compound  space group  system  experimental value  method  remark  result
MgCoFeO₄  P4₁22  -  -  r2SCAN+U  -  mean Mg Bader volume 5.2 Å^3; mean Co Bader volume 7.3 Å^3; mean Fe Bader volume 7.5 Å^3; mean O Bader volume 12.8 Å^3
MnPdPt₂  P4/mmm  -  -  r²SCAN  -  electric field gradient Vzz at Pd -1.25 ×10²¹ V/m²
AuZn₂  Cmcm  -  -  r²SCAN  -  electric field gradient Vzz at Au 1.21 ×10²¹ V/m²; EFG asymmetry parameter η at the Au site 0.10; magnitude of the Au quadrupole coupling constant 16.1 MHz; highest ν_NQR(Au) 8.05 MHz
Mg₄ZnO₅  C2/m  Mg self-interstitial, in the growth limit that most favours this defect  -  r2SCAN with HSE06 band edges  further charges may be stable  energy of defect formation with the Fermi level at the gap centre 5.36 eV
BaH₂ (100) [Pnma] on top of ZnSb (100) [Pbca]  -  -  -  r2SCAN+rVV10 with HSE06 band edges  -  ΔEv (BaH₂ relative to ZnSb) -1.91 eV; ΔEc (BaH₂ relative to ZnSb) 1.31 eV
AuGe  P6₃/mmc  197Au Mössbauer effect  -  r²SCAN  -  Mössbauer quadrupole splitting of gold -0.88 mm/s; electric field gradient Vzz at Au -8.29 ×10²¹ V/m²; EFG asymmetry parameter η at the Au site 0.00
Fe3Al  Fm-3m  -  Young's modulus = 141 GPa (D03, 298 K)  BLYP  -  orientation-averaged shear modulus G 56.0 GPa; isotropic Young's modulus 150 GPa
CaPtF₆ (011̄2) [R3̄] with a SiO₂ (101) [P4₁2₁2] overlayer  -  -  -  r2SCAN+rVV10  -  interfacial work of separation 1.62 J/m^2; interface dipole barrier -0.38 eV
CaCu5-type ThFe₅  -  -  -  r2SCAN with spin–orbit coupling  -  magnetocrystalline anisotropy constant 21.1 MJ/m³; E_MAE 2.4 meV per magnetic atom; anisotropy field 36 T
Ni₂IrS₄  Imma  193Ir Mössbauer effect  -  r²SCAN  -  Mössbauer quadrupole splitting of iridium -1.68 mm/s; electric field gradient Vzz at Ir -10.9 ×10²¹ V/m²; EFG asymmetry parameter η at the Ir site 0.09
Er₃NiGaS₇  P6₃  -  -  r²SCAN  -  paramagnetic Curie temperature θp with 4f moments omitted -124 K
VCoIr₆  P4/mmm  -  -  r2SCAN with spin–orbit coupling  -  orbital moment μL of Co for spins parallel to the a axis 0.084 μB
NbW₅  Cmmm  -  -  r²SCAN  -  real dielectric function ε1(633 nm) -0.99
CrRu3P2  Pmc21  -  -  r2SCAN with spin–orbit coupling  -  orbital moment μL of Cr for spins parallel to the a axis 0.018 μB; μ_orb of Cr (spins ∥ b) 0.007 μB
Cu2MgGeTe4  I-42m  Cr on Mg's site  -  DD-RSH-CAM  -  trap level Et − Ev (0/1-) 1.00 eV; trap depth Ec − Et (0/1-) 0.10 eV
hafnium silicon selenide  P4/nmm  p-type carriers  -  HSE06 with spin–orbit coupling  -  S at carrier concentration 1e+20 cm⁻³ and T = 300 K -3 uV/K
Pb₂OClF (001) [Cmme] with an Y₃Al₅O₁₂ (110) [Ia3̄d] overlayer  -  -  -  r2SCAN+rVV10  -  interfacial work of separation 1.22 J/m^2; interface dipole barrier 0.40 eV
film of TaN (101̄0) [P6̄2m] on BeO (101̄0) [P6₃mc]  -  -  -  r2SCAN+rVV10 with HSE06 band edges  this method failed a lab check: a barrier's change between two metals on one substrate  Schottky barrier to the conduction band 4.93 eV; Schottky barrier to the valence band 4.66 eV
Mn₃SiS₂F₆  C2  -  -  r2SCAN+U shifted to the HSE06 gap  -  computed excess of the optical onset over the energy gap 0.28 eV
Al₈SbAs₇  F4̄3m  Mg atom occupying an Al lattice site, 16e site (0.13, 0.13, 0.13)  -  DD-RSH-CAM  further charges may be stable  trap level Et − Ev (0/1-) 0.52 eV; trap depth Ec − Et (0/1-) 1.28 eV
SnSe₂ (0001) [P3̄m1] on top of PbTe (100) [Fm3̄m]  -  -  -  r2SCAN+rVV10 with HSE06 band edges  this method missed its lab check  ΔEc (SnSe₂ relative to PbTe) -0.11 eV
amorphous Bi₂O₃–ZrO₂–ZnO (38.9 mol% Bi₂O₃, 37.5 mol% ZrO₂, 23.6 mol% ZnO)  -  -  -  r²SCAN  a learned potential made the glass  ε(0) 25.849
AgNiBr₄  P2/m  -  -  r²SCAN  -  mean local plus induced spin moment per Ag atom 0.92 μB; mean local plus induced spin moment per Ni atom 2.07 μB
V2Ni3Si  R-3m  -  -  r²SCAN  With all its spins parallel, the crystal lies 12 meV per spin above this order in r2SCAN, which is far less than in the model. So its spins don't follow the model, and none of these values can be relied on  AFM ordering temperature (TN) 374 K; magnon energy bandwidth 181 meV; maximum magnon velocity 19 km s⁻¹; minimum spin-wave velocity 16 km s⁻¹